[PBE] CaPt4Si4 [I422]: magnetization M = 0.0 μB/atom
[HSE06] ZnBe3Te4 [P-43m]: formation energy from the elements = -0.5 eV per atom